When InRu$_3$Sc$_2$ [Cmmm] is calculated with r2SCAN+SOC, the formation energy from the elements is -0.43 eV per atom. When Mg$_4$Ra$_2$SSe$_5$ [C2] is calculated with PET-MAD-S 1.6 (machine-learned potential), the formation energy from the elements is -1.77 eV per atom. When TeZr$_2$ [P$\bar{3}$m1] is calculated with DFT-LDA, the formation energy from the elements is -0.50 eV per atom. When scandium vanadate [Cmcm] is calculated with DFT-LDA (remark: doubtful: it includes the strain energy of another functional's geometry), the formation energy from the elements is -3.21 eV per atom.